Calculated properties

According to rev-vdW-DF2, Ti(NH3)Cl4* → Ti(NH2)Cl4* + H* on N/Ti-terminated TiN(100) (remark: this method missed its lab check; a much lower path may exist) has an E_a from the adsorbed reactant of 1.72 eV.